Computed values

GaB4As3PSb [P1], +1% equibiaxial strain in (100) | r2SCAN (remark: doubtful) | mean electron mass: 0.30 m_e
LiNbO3-type LiTaO3, +2% [1-100] uniaxial strain | PET-OMAD-S (machine-learned potential) | energy relative to the unstrained cell: 2.475 meV/atom | uniaxial stress, positive in tension: 3.736 GPa